Calculated properties

When a free-standing 0.58 nm diameter [110] nanowire of Nb3Al [Pm-3n] (11 atoms per repeat, as Al3Nb8) is calculated with PBEsol on rescaled r²SCAN geometries (remark: partly reconstructed from the ideal cut; functionals differ widely on its moments), the largest atomic magnetic moment is 0.07 μB, the lowest atomic magnetic moment (negative if opposed to the largest) is 0.00 μB and the net sum of the atomic magnetic moments (per 11-atom cell) is 0.16 μB.
When MoO₂Cl₂ adsorbed on GaN(10-10) carrying a single NH₂ on every top-layer Ga and a single H on every top-layer N (coverage 1.01 per nm², intact) is calculated with HSE06-D3//r²SCAN+rVV10 (remark: not checked against measurements), the adsorption energy (negative if bound) is -1.91 eV.